Simulation summary

amorphous SiO2 with 4.1 OH per nm², reaction O-H* + Ru(tmm)(CO)3 → O-Ru(CO)3(tmm·H)* (Ru(tmm)(CO)3 = tricarbonyl(trimethylenemethane)ruthenium) at a full inhibitor layer of butyltrihydroxysilane (bound by Si(nBu)(OH)3 + H* → SiC4H11O2* + H2O; 2.8 per nm²), less one molecule per cell,, 1.45 nm² cell, gas at 10 Pa by transition-state theory on r2SCAN+rVV10 (remark: not checked against measurements; one patch of a glass that a learned potential made; the slab has a lower form; with estimated vibrations) => Arrhenius activation energy referenced to the adsorbed state at 250 °C 0.87 eV, log10 of the pre-exponential factor for the reaction from the adsorbed state in s⁻¹ at 250 °C 11.9, log10 of the forward rate constant from the adsorbed state (s⁻¹) at 250 °C 3.5, log10 of the reverse rate constant in s⁻¹ at 250 °C 4.1, log10 of the forward rate per site in s⁻¹ at 250 °C, ignoring the reverse reaction -4.6